With r²SCAN, we obtain for PdInGa2 (Cmcm, No. 63) a formation energy from the elements of -0.3 eV atom⁻¹.